Computed values

Compound	Space group	System	Method	Remark	Result
hydroxylated anatase TiO2(001), with 4.7 terminal OH per nm²	-	surface Ti atom (bonded to 5 O, and to O of the adsorbate; 1.4 Å below the adsorbate-free surface's top heavy atom) beside the adsorbed product of the step O-TiF3* + H2O → O-TiF2(OH)* + HF (earlier: TiF4 binds at O-H and loses F as HF), coverage 0.78 per nm²	HSE06 ΔSCF on r²SCAN+rVV10 geometries	its lab check passed, but had no case like this; the real surface's full reconstruction is left out; its calibration, in a metal, may not carry over; the product may have lower forms; less sure for a transition metal in a compound	EB(Ti 2p3/2) (adsorbate-free surface E_vac = 0, calibrated to one experimental line) 463.68 eV
unfunctionalized RuAl(110)	-	ordered monolayer of the amine C8H19N (R-NH2 → RNH2*, R = octyl), grafting density 5.32 molecules/nm², 2 per simulation cell	r²SCAN+rVV10 on rev-vdW-DF2 geometries	not checked against measurements; r2SCAN+rVV10's magnetism here may be an artefact	average reaction energy per adsorbate (uncoated surface and gas as reference, negative = favourable) -1.59 eV; bare-surface work function Φ0 4.81 eV
α-quartz SiO2(0001) with 9.7 geminal silanols per nm²	-	etch step (*O)SiF3 + PF3(g) → *OPF2 + SiF4(g) (PF3 breaking the last Si-O back bond; once the site has reacted with 1 HF), 1.44 nm² cell	HSE06-D3(BJ)//r²SCAN+rVV10	-	computed pre-reaction bandgap of the thin slab with surface states 7.45 eV; E_HOMO − E_vac of the slab before reaction -9.12 eV; LUMO level of the slab before the etch step (E_vac = 0) -1.66 eV; computed band gap Eg of the thin slab after reaction (surface states included, any gas-phase product removed) 6.96 eV; top of the slab's occupied states relative to vacuum at the end of the step, with any evolved gas removed -8.23 eV; vacuum-referenced energy of the slab's lowest unoccupied state after reaction and desorption of any volatile product -1.27 eV
zircon-type hafnium(IV) silicate	-	Si–Y defect pair (Si_Hf–Y_Hf), charge 0, spin 1/2, about Cs symmetry, nucleus: Si with 5 O at 1.72 to 1.83 Å and 1 Si at 2.51 Å, part of the defect, 2.72 Å from the atom with the most spin	DD-PBE0 on HSE06 geometries	a lower, rearranged state exists	Voronoi atomic spin population ρ -0.002 electrons
uncharged 180° domain wall in an SnS-type monolayer of Pb2STe (Pb and S above, Pb and Te below)	-	starting from a between-rows wall, a two-wall supercell 10 cells long	DFT (LDA)	not checked against measurements; the wall may be at a saddle, and functionals differ widely	domain wall energy (negative if stripe domains are favored) 13.71 meV/Å; width of the domain wall from the steepest gradient between rows 5.8 Å; max. polar off-centering between DWs divided by the monodomain value 1.01
the reaction Ni(CH2CHCH2)(Cp)* → Ni(Cp)* + CH2CHCH2* on Ni/Si-terminated NiSi(111) precovered with 1.9 (Cp) per nm²	-	1.54 nm² cell	RPBE//rev-vdW-DF2	the clean surface was searched harder than the layer; DFT didn't follow the whole path; the clean surface's cell may differ in width; it binds differently on the clean surface	transition-state destabilisation relative to the clean surface, both energies referenced to the gas (positive = less stable) 0.07 eV
single W adatom on the Cu(100) surface alloy with 25 at.% Al in the outermost layer	-	-	transition-state theory on PBEsol with r²SCAN+rVV10's prefactor	not checked against measurements; the adatom is metastable, as it's lower once it enters or rearranges the surface; probably depends on the cell's size; functionals disagree on its spin; the added element's arrangement is assumed; the prefactor is assumed, and may be tenfold off	Γex per path for adatom exchange with a surface atom at 25 °C 7.6e+06 s⁻¹; Γex per path for adatom exchange with a surface atom at 100 °C 9.7e+07 s⁻¹; Γex per path for adatom exchange with a surface atom at 250 °C 1.8e+09 s⁻¹
Si2H6* on Si-terminated IrSi(011) (b < a < c) at a preadsorbed Si coverage of 7.6 nm⁻²	-	lateral cell area: 1.57 nm²	rev-vdW-DF2	-	max. Si-H bond length (adsorbate) 1.51 Å; Si-Si bond length of the adsorbed species 2.35 Å
bilayer of GaSe-type GaInSe2 (Se-Ga-In-Se from the bottom) in AbbA CbbC stacking	-	stacking notation starts at the bottom, capitals mark anions	r²SCAN+rVV10	not checked against measurements	ΔE relative to AbbA BaaB stacking 1.63 meV per unit cell; electrostatic potential jump from the vacuum below to the vacuum above -501.7 mV; interlayer electron transfer (bottom to top) -0.17 ×10¹² cm⁻²
the reaction Ir(cod)(Cp)* → Ir(cyclo[CCHCHCHCH])(cod)* + H* on Ir(111) precovered with 7.4 O per nm²	-	1.61 nm² cell, cod: 1,5-cyclooctadiene	RPBE//rev-vdW-DF2	the barrier may be too high, as the path starts above the reactants' lowest state; the reactant is unbound in this method, so this means little	Ea from the adsorbed reactant 1.21 eV
ordered Mg0.5Zn0.5Se	P-4m2, tetragonal	Mg-site Au (Au_Mg), alloy with ordered site occupancies	DD-RSH-CAM	spin-orbit coupling matters here, and is left out; less sure for a partly filled d or f shell; a lower state may be missing; this method missed its lab check	transition level ε(+1/0) measured from the VBM 0.67 eV; transition level ε(+1/0) measured down from the CBM 3.08 eV; transition level ε(0/-1) measured from the VBM 1.39 eV; transition level ε(0/-1) measured down from the CBM 2.36 eV
amorphous In-Ga-Zn oxide (In:Ga:Zn = 1:1:4)	-	Zn atom (bonded to 5 O; 2.80 Å from the defect) at an O vacancy holding two H (charge +2; as one H on metal and a hydroxyl; the missing O was bonded to 2 In and 2 Zn; nearest metals In at 1.9 Å, Zn at 2.1 Å, Zn at 2.2 Å, Ga at 3.1 Å and In at 3.2 Å)	DFT-r2SCAN	not checked against measurements; a learned potential made the glass; without the cell's charged background, about 0.2 eV higher per unit of positive charge; with the core hole its sign may differ	initial-state zinc 1s core-electron binding energy minus its mean value in the film without defects -0.09 eV; initial-state Zn 1s core-level shift (CLS) from the same atom's binding energy in the pristine structure 0.48 eV